Computed values

SevenNet-l3i5 (machine-learned potential) gives a neutral copper vacancy (VCu) in trigonal PtNiCuAl$_{2}$ (space group P3m1) (30-atom supercell, elemental reference states) a formation energy of 0.9 eV.

PBEsol predicts that a neutral aluminum-on-copper antisite (AlCu) in tetragonal CoCuAl$_{2}$ (space group P4/mmm) (32-atom supercell, elemental reference states) has a formation energy of 0.9 eV.

r2SCAN+rVV10 predicts that a neutral manganese-on-nickel antisite (MnNi) in tetragonal MnNiAl$_{2}$ (space group P4/mmm) (32-atom supercell, elemental reference states) (remark: doubtful: it includes the strain energy of another functional's geometry) has a formation energy of 0.7 eV.

optB88-vdW gives neutral oxygen in an interstitial position (O$_{i}$) in tetragonal Si (space group I4$_{1}$/amd) (biaxially strained by +1% in the (001) plane, supercell of 32 atoms, pure-element chemical potentials) (remark: doubtful: it includes the strain energy of another functional's geometry) a formation energy of -2.9 eV.

MACE-MPA-0 (machine-learned potential) predicts that neutral oxygen in an interstitial position (O$_{i}$) in rhombohedral TiTaC$_{2}$ (space group R$\bar{3}$m) (28-atom supercell, elemental reference states) has a formation energy of 2.1 eV.

PBE predicts that a neutral sodium vacancy (VNa) in cubic NaSr$_{2}$O$_{6}$Cl (space group Fm$\bar{3}$m) (40-atom supercell, elemental reference states) (remark: doubtful: it includes the strain energy of another functional's geometry) has a formation energy of 2.5 eV.

SevenNet-l3i5 (machine-learned potential) predicts that a neutral Ba vacancy in β-BaFe2S4 (space group I4/m) (28-atom cell, from the pure elements) has a formation energy of 4.6 eV.

PBE predicts that a neutral aluminum vacancy (VAl) in orthorhombic Cu$_{6}$AlSn (space group Pmm2) (32-atom supercell, elemental reference states) (remark: doubtful: it includes the strain energy of another functional's geometry) has a formation energy of 2.3 eV.